Calculated properties

Calculations on the acid dissociation [Hf(H<sub>3</sub>SiO<sub>4</sub>)<sub>2</sub>(OH)<sub>2</sub>(H<sub>2</sub>O)<sub>2</sub>] ⇌ [Hf(H<sub>3</sub>SiO<sub>4</sub>)<sub>2</sub>(OH)<sub>3</sub>(H<sub>2</sub>O)]⁻ + H⁺ in water (ligand, in any protonation state: silicate) with LC-ωPBE-D3(BJ)/SMD//B3LYP-D4 with no outer waters and a literature proton hydration energy (remark: the same calculation in ωB97M-V/SMD missed its lab check; the method's mean absolute error on like measurements is 4.1 log units) yield an acidity constant pK_a at 25 °C of 8.2.